compound, symmetry, case, method, remark, result
theta-Al2O3, -, "vacancy–nitrogen complex (VAl–NO), charge -1, spin 1/2, on the Al site with 4 O at a mean 1.77 Å and the O site with 3 Al at a mean 1.79 Å, about C1 symmetry, nucleus: Al with 3 O at 1.74 to 1.78 Å and 1 N at 1.89 Å, 1.89 Å from the atom with the most spin", hybrid DFT (HSE06), this charge is never the stable one, quadrupole coupling eQVzz/h of ²⁷Al 11.2 MHz; field-gradient asymmetry η 0.33; net spin on the atom (in its Voronoi cell) 0.008 electrons; net s spin on the atom (in its PAW sphere) -0.002 electrons; net d spin on the atom (in its PAW sphere) 0.004 electrons
wurtzite AlN, P6_3mc, "nitrogen–scandium complex (N_i–Sc_Al), charge 0, spin 1/2, about Cs symmetry, nucleus: Al with 4 N at 1.87 to 1.90 Å, 4.49 Å from the atom with the most spin, mean of 2 alike", PBEsol on HSE06 geometries, -, quadrupole coupling eQVzz/h of ²⁷Al 2.02 MHz; net spin on the atom (in its Voronoi cell) 0.007 electrons